First-principles data

Compound  Symmetry  Case  Functional  Remark  Mean phonon-defect scattering rate from the force-constant change alone (2 THz) [ns⁻¹]
IGZO  R3m  substitutional yttrium on the indium site (YIn), ordered model, neutral, 1e20 defects/cm³  HSE06 (partly with r2SCAN force constants) + T-matrix and Boltzmann transport  the same calculation in r2SCAN missed its lab check; the real, disordered material conducts heat much less well  3.2